Simulation summary

Formula & Symmetry & Case & Theory & Result & measured \\
\hline
HgInAlTe4 & I-4 & ε_[110] = +2.4%, uniaxial & DFT-PBEsol & c-axis length 12.06 Å; crystallographic density D_x 6.115 g/cm3; average nearest-neighbor distance ⟨d_NN⟩ 2.691 Å; minimum first-shell distance around Te 2.635 Å; maximum first-shell Te–neighbour separation r_max 2.845 Å; average transverse strain -0.572 % & - \\
MnPdCoNi5 & Pmm2 & - & DFT-r2SCAN & density of states N(E) averaged over approximately E_F ± 0.2 eV 0.818 states/eV per atom; DOS spin polarization near E_F -63.13 %; maximum atom-resolved spin moment 3.540 Bohr magnetons & - \\
WReS2Se2 & P3m1 & - & PBE+D3(BJ) & density of states N(E) averaged over approximately E_F ± 0.4 eV 0.443 states/eV per atom; DOS spin polarization near E_F 8.24 %; maximum atom-resolved spin moment 0.362 Bohr magnetons & - \\
GeTi & Pm-3m & - & BLYP & density of states N(E) averaged over approximately E_F ± 0.2 eV 1.800 states/eV per atom; mean Fermi velocity ⟨v_F⟩ 2.409 10⁵ m/s & - \\
ordered Ga0.75Al0.25N & Cm & - & DFT-PBE & computed E_g 2.26 eV & Ga0.75Al0.25N (alloy): optical gap 4.2 eV (film, nanostructure, 10 K, approximate absorption edge, waveguide layer in GaN quantum dot heterostructure, photoluminescence excitation) \\
Ge2SbBiTe5 & P3m1 & - & HSEsol & computed direct band gap 0.678 eV & - \\
In5GaAs6 & Pm & - & DFT-PBE & minimum first-shell distance around Ga 2.513 Å; maximum first-shell Ga–neighbour separation r_max 2.573 Å & - \\
ordered Hf0.4Zr0.6O2 & I4/mmm & under biaxial strain of +3% in the (001) plane & DFT-PBE & mean atomic volume 11.6 Å3/atom & - \\